Computed values

Si(100)-(2×1), with one H on each dimer atom, C atom (in C6H15O3Si; bonded to 2 H, O and C; one of 3 alike) of the adsorbed product of the step Si-H* + Si(OEt)4 → Si-Si(OEt)3* + EtOH, coverage 0.85 per nm² by HSE06 ΔSCF on r2SCAN+rVV10 geometries (remark: its lab check passed, but had no case like this; the product may have lower forms) => C 1s XPS peak position on a binding-energy scale zeroed at the adsorbate-free surface's vacuum level and calibrated with one measured line 291.09 eV